Simulation summary

compound, case, method, remark, "log₁₀ of the equilibrium fractional surface coverage of the undissociated molecule at 250 °C, reactions excluded"
"W (110), bare", "(cyclopentadienyl)tris(dimethylamido)hafnium adsorbed on a full inhibitor layer of 1,2,4-triazole (bound by triazole → C2H3N3*; 2.7 per nm²), 1.48 nm² cell, gas at 10 Pa", transition-state theory on optB88-vdW//r2SCAN+rVV10, not checked against measurements; with estimated vibrations, -2.9
amorphous WO3 with 4.1 OH/nm² (model of the native oxide on W), "(cyclopentadienyl)tris(dimethylamido)hafnium adsorbed, 1.46 nm² cell, gas at 10 Pa", transition-state theory on r2SCAN+rVV10, not checked against measurements; one patch of a glass that a learned potential made, -1.8